{"compound": "HF with TFA additive at 185 °C, 3000 Pa", "method": "B3LYP-D3(BJ)", "remark": "the pressure is the additive's, beside 1,000 Pa of HF", "co-reactant-assisted TS energy on oxide [eV]": 0.26}
{"compound": "HF with added CC(F)(F)C(=O)O under 10000 Pa at 180 °C", "method": "B3LYP-D3(BJ)", "remark": "the pressure is the additive's, beside 1,000 Pa of HF", "co-reactant-assisted TS energy on oxide [eV]": 0.24}